Computed values

Calculations on Ga_Al–Cu_i in sapphire (aluminum(III) oxide) (charge +3, spin 1, about C1 symmetry, nucleus: Cu with 6 O at 1.90 to 1.92 Å and 1 Al at 2.28 Å, part of the defect and with the most spin) with PBEsol on HSE06 geometries (remark: transition-metal guests' couplings missed their lab check; the orbital term is left out, and may be large) yield an axial hyperfine parameter b of copper-63 (A∥ = a_iso + 2b) of -8.05 MHz.

Calculations on Cu_Zn–Sn_Zn in B4 zinc monoxide (charge +2, spin 1/2, about C1 symmetry, nucleus: Cu with 4 O at 1.89 to 2.30 Å, part of the defect and with the most spin) with HSE (remark: transition-metal guests' couplings missed their lab check; the orbital term is left out, and may be large) yield an axial hyperfine parameter b of copper-63 (A∥ = a_iso + 2b) of -287 MHz.

With PBEsol on HSE06 geometries, we obtain for Y_Hf–Cu_i in monoclinic hafnium(IV) oxide (charge +1, spin 1/2, about C1 symmetry, nucleus: Cu with 4 O at 1.90 to 1.92 Å and 2 Hf at 2.55 Å, part of the defect and with the most spin) (remark: transition-metal guests' couplings missed their lab check; the orbital term is left out, and may be large) an axial hyperfine parameter b of copper-63 (A∥ = a_iso + 2b) of -202 MHz.